Computed values

AlCMoNb (P-3m1, trigonal) | PET-OMAD-S (machine-learned potential) | lowest zone-center optical phonon frequency (negative if imaginary): 79.23 cm-1
rhombohedral As, uniaxially strained by +1% along [1-100] | rVV10 | lowest zone-center optical phonon frequency (negative if imaginary): 173.0 cm-1